First-principles data

PBEsol gives hexagonal InGaO₃ (+1.5% uniaxial strain along [0001], other dimensions held) a total (electronic + ionic) dielectric constant of 13.
PBEsol gives tetragonal KN₃ (P4/mmm, tetragonal) a total (electronic + ionic) dielectric constant of 6. As measured, KN3 (I4/mcm) has a static permittivity of 6.9.
PBE gives α-NaAlO₂ (R-3m, rhombohedral) a total (electronic + ionic) dielectric constant of 9.
PBEsol predicts that tetragonal Ba₂ZrSnO₆ (P4/mmm, tetragonal) (+1.5% biaxial strain in the (100) plane) has a total (electronic + ionic) dielectric constant of 38.